reaction Ru(Me-amd)2(CO)2* + O* → Ru(Me-amd)2(CO)* + CO2* on Ru(0001), Me-amd: N,N'-dimethylacetamidinate by harmonic transition-state theory on rev-vdW-DF2 (remark: this method missed its lab check on barriers; only an estimate, as no saddle converged) => log₁₀(k_1/s⁻¹), forward step, per site with θ = 1 for each adsorbed reactant, T = 200 °C -0.3, log₁₀(k_1/s⁻¹), forward step, per site with θ = 1 for each adsorbed reactant, T = 300 °C 1.9, log₁₀(k_1/s⁻¹), forward step, per site with θ = 1 for each adsorbed reactant, T = 400 °C 3.5, log10 k_b (s⁻¹ per site, unit coverages) at 300 °C 3.6
the reaction CH3CH2CH3* → CH3CHCH3* + H* on Si-terminated tetragonal WSi2(112) by harmonic transition-state theory on optB88-vdW//rev-vdW-DF2 (remark: the same calculation in rev-vdW-DF2 missed its lab check on barriers) => log10(k_f/s⁻¹) at 200 °C -2.4, log10(k_f/s⁻¹) at 300 °C 0.0, log10(k_f/s⁻¹) at 400 °C 1.7, log10 k_b (s⁻¹ per site, unit coverages) at 300 °C -6.9, common logarithm of the reaction probability per molecule striking the surface from the gas at 300 °C -11.7
the reaction HCl* → Cl* + H* on Rh(111) precovered with 4.0 Cl per nm², 1.01 nm² cell by harmonic transition-state theory on r²SCAN+rVV10//rev-vdW-DF2 (remark: the same calculation in rev-vdW-DF2 missed its lab check on clean surfaces' barriers; an adsorbed state may be short-lived; the saddle is mainly another motion than the bond's breaking; the slab's lower magnetic state isn't used) => log10(k_f/s⁻¹) at 200 °C 12.9, log10(k_f/s⁻¹) at 300 °C 12.9, log10(k_f/s⁻¹) at 400 °C 12.9
surface decomposition of Mo(PF₂)* to Mo* + PF₂* over Mo(110) by harmonic transition-state theory on RPBE//rev-vdW-DF2 (remark: the saddle has no imaginary mode on a rigid slab) => log10(k_f/s⁻¹) at 200 °C 10.0, log10(k_f/s⁻¹) at 300 °C 10.4, log10(k_f/s⁻¹) at 400 °C 10.6, log10 k_b (s⁻¹ per site, unit coverages) at 300 °C 9.6
the reaction CCHCCHCO* → CHCCHC* + CO* on Ni(111) by harmonic transition-state theory on r²SCAN+rVV10//rev-vdW-DF2 (remark: the same calculation in rev-vdW-DF2 missed its lab check on barriers) => log10(k_f/s⁻¹) at 200 °C 4.4, log10(k_f/s⁻¹) at 300 °C 6.1, log10(k_f/s⁻¹) at 400 °C 7.3, log10 k_b (s⁻¹ per site, unit coverages) at 300 °C 0.3
elementary step CH₃CHCH₂* + * → CH₃CHCH* + H* on Al₃Ti(110) with Al termination by harmonic transition-state theory on RPBE//rev-vdW-DF2 (remark: the reactant is unbound in this method, so this means little) => log10(k_f/s⁻¹) at 200 °C 6.1, log10(k_f/s⁻¹) at 300 °C 7.4, log10(k_f/s⁻¹) at 400 °C 8.3
CCHCHCHC(a) → CHCHC(a) + CHC(a) at the Si-terminated Mo₃Si(110) surface by harmonic transition-state theory on r²SCAN+rVV10//rev-vdW-DF2 (remark: the same calculation in rev-vdW-DF2 missed its lab check on barriers) => log10(k_f/s⁻¹) at 200 °C 0.9, log10(k_f/s⁻¹) at 300 °C 2.9, log10(k_f/s⁻¹) at 400 °C 4.4, log10 k_b (s⁻¹ per site, unit coverages) at 300 °C 1.6
*Ti(NH)Br → *TiNBr + *H on the N/Ti-terminated TiN(100) facet by harmonic transition-state theory on optB88-vdW//rev-vdW-DF2 (remark: the same calculation in rev-vdW-DF2 missed its lab check on barriers; the barrier may be too low, as DFT didn't follow the whole path) => log10(k_f/s⁻¹) at 200 °C 3.3, log10(k_f/s⁻¹) at 300 °C 4.9, log10(k_f/s⁻¹) at 400 °C 6.0, log10 k_b (s⁻¹ per site, unit coverages) at 300 °C 11.8
decomposition of surface-bound SiCl₂F₂ to SiClF₂* and Cl* on Ru/Si-terminated CsCl-type RuSi (110) by harmonic transition-state theory on rev-vdW-DF2 (remark: this method missed its lab check on barriers) => log10(k_f/s⁻¹) at 200 °C 5.2, log10(k_f/s⁻¹) at 300 °C 6.3, log10(k_f/s⁻¹) at 400 °C 7.1, log10 k_b (s⁻¹ per site, unit coverages) at 300 °C -2.0, common logarithm of the reaction probability per molecule striking the surface from the gas at 300 °C -7.2
surface reaction HCHO* → HCO* + H* on the Si-terminated IrSi(011) surface (axes b < a < c) by harmonic transition-state theory on r²SCAN+rVV10//rev-vdW-DF2 (remark: the same calculation in rev-vdW-DF2 missed its lab check on barriers) => log10(k_f/s⁻¹) at 200 °C 6.4, log10(k_f/s⁻¹) at 300 °C 7.6, log10(k_f/s⁻¹) at 400 °C 8.4, log10 k_b (s⁻¹ per site, unit coverages) at 300 °C 7.0, common logarithm of the reaction probability per molecule striking the surface from the gas at 300 °C 0.0
the reaction Al(N(CH3)2)2(Cp)* → Al(N(CH3)2)(Cp)* + N(CH3)2* on Al-terminated θ-CuAl2(001) by harmonic transition-state theory on optB88-vdW//rev-vdW-DF2 (remark: the same calculation in rev-vdW-DF2 missed its lab check on barriers) => log10(k_f/s⁻¹) at 200 °C 7.0, log10(k_f/s⁻¹) at 300 °C 8.1, log10(k_f/s⁻¹) at 400 °C 8.9, log10 k_b (s⁻¹ per site, unit coverages) at 300 °C 6.3, common logarithm of the reaction probability per molecule striking the surface from the gas at 300 °C 0.0
reaction chain-C6* → CCCC* + C2* on Si-terminated tetragonal MoSi2(112), chain-C6: a chain of bare carbon atoms by harmonic transition-state theory on optB88-vdW//rev-vdW-DF2 (remark: the same calculation in rev-vdW-DF2 missed its lab check on barriers) => log10(k_f/s⁻¹) at 200 °C -10.2, log10(k_f/s⁻¹) at 300 °C -5.9, log10(k_f/s⁻¹) at 400 °C -2.9, log10 k_b (s⁻¹ per site, unit coverages) at 300 °C 4.1
CH₃CNCH₃* + O* → CH₃NCCH₂* + OH* on Cu(111) by harmonic transition-state theory on rev-vdW-DF2 (remark: this method missed its lab check on barriers) => log₁₀(k_1/s⁻¹), forward step, per site with θ = 1 for each adsorbed reactant, T = 200 °C 5.9, log₁₀(k_1/s⁻¹), forward step, per site with θ = 1 for each adsorbed reactant, T = 300 °C 6.9, log₁₀(k_1/s⁻¹), forward step, per site with θ = 1 for each adsorbed reactant, T = 400 °C 7.6, log10 k_b (s⁻¹ per site, unit coverages) at 300 °C 9.4
elementary step SiBrCl₂* + * → SiCl₂* + Br* on NbSi₂(101̄2) with Si termination by harmonic transition-state theory on r²SCAN+rVV10//rev-vdW-DF2 (remark: the same calculation in rev-vdW-DF2 missed its lab check on barriers) => log10(k_f/s⁻¹) at 200 °C 10.9, log10(k_f/s⁻¹) at 300 °C 11.2, log10(k_f/s⁻¹) at 400 °C 11.4, log10 k_b (s⁻¹ per site, unit coverages) at 300 °C 6.4
bond scission in adsorbed NH₂ yielding NH* + H* on the Si/Ti-terminated (131) plane of the C54 polymorph of TiSi₂ (Miller indices for a < b < c) by harmonic transition-state theory on RPBE//rev-vdW-DF2 => log10(k_f/s⁻¹) at 200 °C 1.9, log10(k_f/s⁻¹) at 300 °C 3.9, log10(k_f/s⁻¹) at 400 °C 5.3, log10 k_b (s⁻¹ per site, unit coverages) at 300 °C 0.4
formation of MoN* and HCl* from Mo(HCl)N* on the Mo/N-terminated (001) facet of β-phase Mo₂N by harmonic transition-state theory on RPBE//rev-vdW-DF2 => log10(k_f/s⁻¹) at 200 °C 8.2, log10(k_f/s⁻¹) at 300 °C 9.0, log10(k_f/s⁻¹) at 400 °C 9.5, log10 k_b (s⁻¹ per site, unit coverages) at 300 °C 11.8
reaction Al(EtCp)Cl2* → Al(EtCp)Cl* + Cl* on Al/Co-terminated CoAl(110) by harmonic transition-state theory on rev-vdW-DF2 (remark: this method missed its lab check on barriers) => log10(k_f/s⁻¹) at 200 °C 11.8, log10(k_f/s⁻¹) at 300 °C 11.9, log10(k_f/s⁻¹) at 400 °C 12.0, log10 k_b (s⁻¹ per site, unit coverages) at 300 °C 10.2, common logarithm of the reaction probability per molecule striking the surface from the gas at 300 °C 0.0
the reaction RhH(PF3)* → RhH* + PF3* on Al/Rh-terminated RhAl(110) by harmonic transition-state theory on optB88-vdW//rev-vdW-DF2 (remark: the same calculation in rev-vdW-DF2 missed its lab check on barriers; the barrier may be too low, as DFT didn't follow the whole path; an earlier saddle may be higher) => log10(k_f/s⁻¹) at 200 °C 2.4, log10(k_f/s⁻¹) at 300 °C 4.2, log10(k_f/s⁻¹) at 400 °C 5.5, log10 k_b (s⁻¹ per site, unit coverages) at 300 °C 6.8
conversion of surface-bound Si₂H₆ to surface-bound SiH₃SiH₂ and one H adatom on Ir(111) with acac preadsorbed at an areal density of 3.1 nm⁻², 1.61 nm² cell, acac: acetylacetonate by harmonic transition-state theory on r²SCAN+rVV10//rev-vdW-DF2 (remark: the same calculation in rev-vdW-DF2 missed its lab check on clean surfaces' barriers; it may split as it lands; the layer has a lower arrangement that the search missed; the barrier may be too high, as the path starts above the reactants' lowest state; the layer rearranges into a higher form than its reference, and a lower one may exist; the search may have missed a lower arrangement of the layer; the saddle is mainly another motion than the bond's breaking) => log10(k_f/s⁻¹) at 200 °C 6.9, log10(k_f/s⁻¹) at 300 °C 7.6, log10(k_f/s⁻¹) at 400 °C 8.1